First-principles data

Ni at the Σ5 (001) twist grain boundary in bcc Mo (one solute atom per 0.99 nm²) was studied in RPBE (remark: only its sign in r2SCAN was checked against measurements), where its Rice-Wang strengthening energy per solute atom (positive = strengthening, negative = embrittling), solute in its most stable site on either fracture surface equals -0.47 eV.
N at the Σ3 (111)[1-10] symmetric tilt grain boundary in bcc Ta (one solute atom per 0.76 nm²) was studied in r²SCAN (remark: only its sign was checked against measurements; the host has moments that may be an artifact), where its Rice-Wang strengthening energy per solute atom (positive = strengthening, negative = embrittling), solute in its most stable site on either fracture surface equals 0.47 eV and its W_sep(segregated) − W_sep(clean), solute at the lowest-energy site on either fracture surface equals 0.10 J m-2.